Calculated properties

DFT (PBEsol) predicts that Na₄NpO₅ (I4/m) has an isotropic shear modulus μ (Hill approximation) of 34.21 GPa, a Hill-averaged Young's modulus of 83.66 GPa, a second-order elastic constant C11 of 59.37 GPa, a second-order elastic constant C12 of 27.80 GPa, a second-order elastic constant C13 of 41.14 GPa and a second-order elastic constant C33 of 174.5 GPa.